At the r2SCAN+rVV10 level, NaTl2PS4 (I-42m) shows a m_e* in the ab plane of 1.4 m₀ and an electron effective mass along c of 0.32 m₀.
At the r2SCAN+rVV10 level, Rb2NaYCl6 (P2_1/c) shows an effective electron mass at 10° to the ab-plane normal of 3.6 m₀, an electron effective mass along b of 5.3 m₀ and an electron effective mass at 10° from the a axis of 7.2 m₀.
At the r²SCAN level, BaOsO5 (Imm2) shows an electron effective mass along b of 1.9 m₀, an effective electron mass in the a direction of 6.0 m₀ and an electron effective mass along c of 13 m₀.
According to r2SCAN+rVV10, C26H24Cl2CoN4O8 (P-1) has an electron effective mass at 3° from the a axis of 3.5 m₀ and an electron effective mass at 11° from the normal to the ac plane of 32 m₀.
According to r2SCAN+U, CaNiF5 (P2_1/c) has an electron effective mass along b of 4.8 m₀ and an effective electron mass in the a direction of 26 m₀.
At the r2SCAN+rVV10 level, C20H34N6NiO4 (P-1) shows an electron effective mass along a direction 23° from [101] of 11 m₀ and an electron effective mass along a direction 7° from [10−1] of 23 m₀.
At the r²SCAN level, Ac2ScInO6 (P2_1/c) shows an electron effective mass along b of 0.38 m₀, an effective electron mass at 15° to the ab-plane normal of 0.40 m₀ and an electron effective mass at 15° from the a axis of 0.41 m₀.
According to r2SCAN+rVV10, YPuI6 (C2) has an electron effective mass along b of 15 m₀ and an electron effective mass perpendicular to the bc plane of 31 m₀.
At the r2SCAN+U level, Li2VOF4 (Cc) shows an electron effective mass along c of 1.6 m₀ and an electron effective mass along b of 16 m₀.
According to r²SCAN, ZnMnGa4S8 (P-4) has a m_e* in the ab plane of 0.64 m₀ and an electron effective mass along c of 0.86 m₀.
According to r2SCAN+rVV10, TlAuCl3 (C2/m) has an electron effective mass along b of 0.68 m₀ and an electron effective mass along [101] of 1.4 m₀.
At the r2SCAN+rVV10 level, Rb2ZrCl4F2 (C2/m) shows an electron effective mass along b of 1.1 m₀ and an electron effective mass along a direction 21° from [10−1] of 8.5 m₀.
According to r2SCAN+rVV10, RbMnP (P4/nmm) has a m_e* in the ab plane of 1.4 m₀ and an electron effective mass along c of 0.97 m₀.
According to r2SCAN+rVV10, C7H7ClCoN2O4 (C2/c) has an electron effective mass along c of 3.8 m₀.
At the r²SCAN level, Eu2Mg3H10 (C2/m) shows an electron effective mass along b of 0.52 m₀, a m_e* at 10° from the (100) plane normal of 0.67 m₀ and a conduction-band effective mass at 10° from the c axis of 1.1 m₀.
At the r2SCAN+U level, Cr2Ti4O11 (P-1) shows an electron effective mass at 5° from the normal to the ac plane of 0.91 m₀ and an electron effective mass at 4° from the a axis of 3.3 m₀.
According to r2SCAN+rVV10, CsDy2Ag3Te5 (Cmcm) has an effective electron mass in the a direction of 0.24 m₀, an electron effective mass along c of 1.5 m₀ and an electron effective mass along b of 2.1 m₀.
According to r2SCAN+rVV10, SrPb2CdCl8 (P2/m) has an electron effective mass along a direction 11° from [10−1] of 0.83 m₀, an electron effective mass along a direction 12° from [101] of 1.5 m₀ and an electron effective mass along b of 2.5 m₀.
According to r2SCAN+rVV10, Tl5Br4Cl (Immm) has an effective electron mass in the a direction of 0.33 m₀, an electron effective mass along c of 0.34 m₀ and an electron effective mass along b of 0.35 m₀.
At the r²SCAN level, Ca3PuO6 (R-3) shows a m_e* in the ab plane of 41 m₀.
At the r²SCAN level, Li3MnH7 (Cm) shows an electron effective mass along a direction 4° from [10−1] of 1.1 m₀ and a m_e* at 23° from the (100) plane normal of 1.5 m₀.
At the r²SCAN level, Ca2(CN2)F2 (P-3m1) shows a m_e* in the ab plane of 0.53 m₀ and an electron effective mass along c of 1.4 m₀.
According to r2SCAN+U, CrV2O5 (Cc) has an electron effective mass perpendicular to the bc plane of 3.5 m₀, an electron effective mass along c of 5.5 m₀ and an electron effective mass along b of 15 m₀.
At the r2SCAN+rVV10 level, KCuMgSe2 (P2/c) shows a m_e* at 10° from the (100) plane normal of 0.41 m₀, a conduction-band effective mass at 10° from the c axis of 0.59 m₀ and an electron effective mass along b of 0.77 m₀.
According to r²SCAN, Ba3(BO3)(PO4) (P63mc) has a m_e* in the ab plane of 0.66 m₀ and an electron effective mass along c of 0.82 m₀.
According to r2SCAN+rVV10, AgPaSe3 (C2/m) has an electron effective mass at 11° from the a axis of 7.7 m₀, an effective electron mass at 11° to the ab-plane normal of 8.7 m₀ and an electron effective mass along b of 12 m₀.
According to r2SCAN+U+rVV10, KCo2CrCl8 (R-3) has a m_e* in the ab plane of 18 m₀.
At the r²SCAN level, SrHfS3 (strontium hafnium sulfide) (R3c) shows a m_e* in the ab plane of 0.56 m₀ and an electron effective mass along c of 0.46 m₀.
According to r2SCAN+rVV10, Cs2CrRhS4 (C2/c) has an electron effective mass along b of 8.9 m₀, an electron effective mass perpendicular to the bc plane of 9.6 m₀ and an electron effective mass along c of 14 m₀.
According to r2SCAN+rVV10, ZnMoTeO6 (P21212) has an effective electron mass in the a direction of 0.99 m₀, an electron effective mass along b of 1.4 m₀ and an electron effective mass along c of 12 m₀.
According to r2SCAN+rVV10, C12H11CuIN3O (P-1) has a conduction-band effective mass at 21° from the c axis of 3.8 m₀, an electron effective mass at 21° from the b axis of 7.4 m₀ and a m_e* at 5° from the (100) plane normal of 15 m₀.
At the r²SCAN level, Ag9GaS6 (P1) shows an electron effective mass along a direction 8° from [110] of 0.11 m₀, an electron effective mass along a direction 21° from [1−10] of 0.13 m₀ and a conduction-band effective mass at 13° from the c axis of 0.17 m₀.